Computed values

Task: estimate the r²SCAN result for a dilute Pt solute in divanadium carbide (P-3m1, #164).
Answer: solution energy of Pt on the V site 1.18 eV, heat of solution of platinum on the vanadium sublattice at the solubility limit 2.30 eV, volume change per Pt atom substituting for V 2.1 Å³ and binding energy E_bind of the Pt–vacancy pair (Pt on the V sublattice) 1.68 eV